Simulation summary

Calculations on ZnGe$_{2}$SnTe$_{5}$ (#156) with GGA-PBE yield a D(E) averaged from about 0.2 eV below to about 0.2 eV above E$_{F}$ of 0.518 states/eV per atom.